Calculated properties

According to PBEsol+DMFT, tetragonal CaCuFeGe2 (space group I-4m2) (remark: not the ground state) has a largest long-lived d-shell local moment in the paramagnetic state of 1.447 μB, a largest unscreened (instantaneous) d-shell local moment of 2.123 μB and a m*/m_band of 2.876.
At the DFT-PBEsol level, tetragonal MgYAu2 (space group P4/mmm) shows a compression modulus of 89 GPa.
At the HSE12 level, trigonal Zn5HgSe3Te3 (space group P3m1) (at a pressure of 1 GPa) shows a computed band gap of 1.56 eV.
According to DFT-r2SCAN, monoclinic Au8AgPb2 (space group C2/m) has a N(E) within ~0.4 eV of EF of 0.305 states/eV per atom.
At the DFT-PBEsol level, trigonal CoCu2 (space group P-3m1) (+3% (0001) biaxial strain, out-of-plane dimension fixed) shows a magnetization M of 0.52 μ_B/atom.
At the DFT-HSE06 level, wurtzite CdS (space group P63mc) (+3% shear strain between [0001] and [11-20]) shows a computed direct gap Eg,dir of 2.158 eV, a ΔE vs. the undeformed cell of 1.184 meV/atom and a shear stress component of 0.486 GPa. Measurements on unstrained CdS (wurtzite, P63mc) find a band gap of 2.53 eV (300 K).
At the DFT-r2SCAN level, rhombohedral InY2Al4N7 (space group R3m) shows a harmonic mean of the directional hole effective masses of 0.725 m0.
At the DFT-HSE06 level, tetragonal NdScAs (space group I4/mmm) shows a computed band gap of 0.00 eV.
According to HSE12s, hexagonal EuMg5 (space group P6/mmm) has a computed band gap of 0.00 eV.
At the DFT-r2SCAN level, trigonal In2Ga2PSb3 (space group P3m1) shows a unit cell dimension a of 4.361 angstrom, a c of 14.46 angstrom, a ρ_calc of 5.334 g cm⁻³, a nearest-neighbor distance averaged over all atoms of 2.652 angstrom, a shortest P–X distance (X in the first shell) of 2.561 angstrom and a longest P–neighbour distance in the first coordination sphere of 2.596 angstrom.
At the DFT-PBEsol level, tetragonal YbPd5Al2 (space group I4/mmm) shows a lowest Γ-point phonon frequency excluding acoustic modes (imaginary reported as negative) of 89.34 cm-1.
At the rVV10 level, trigonal Hf2S3Te (space group P3m1) (remark: without LO-TO splitting) shows an ω_max(Γ) of 307 cm-1.
At the DFT-r2SCAN level, MnZnSc4Se8 (space group F-43m) shows a volume of 24.2 Å³/atom.
According to GW (G₀W₀@PBE), trigonal GaAl5P6 (space group P31m) has a computed band gap of 2.50 eV.
At the DFT-r2SCAN level, MgNb2S4 (space group Imm2) (at 4 GPa) shows a compression modulus of 112 GPa.
According to DFT-r2SCAN, tetragonal Pd8Ag (space group I4/mmm) (under biaxial strain of +2.4% in the (001) plane) has a N(E) within ~0.2 eV of EF of 1.708 states/eV per atom, a ΔE vs. the undeformed cell of 6.025 meV/atom and an average in-plane stress (tensile positive) of 2.227 GPa.